DFT results

DD-PBE0 on HSE06 geometries gives Sc(Ga)–Nᵢ in hexagonal gallium nitride (charge +1, spin 1, about Cs symmetry, nucleus: Sc with 6 N at 2.03 to 2.64 Å, part of the defect, 2.12 Å from the atom with the most spin) (remark: not checked against measurements) a quadrupole coupling eQVzz/h of ⁴⁵Sc of -41.4 MHz.

PBEsol on HSE06 geometries predicts that In on Hf's site next to Sc on Hf's site in monoclinic HfO2 in P21/c (charge -1, spin 1/2, about C1 symmetry, nucleus: Sc with 7 O at 2.09 to 2.26 Å, part of the defect, 2.1 Å from the atom with the most spin) (remark: not checked against measurements; a lower, rearranged state exists) has a quadrupole coupling eQVzz/h of ⁴⁵Sc of -13.4 MHz.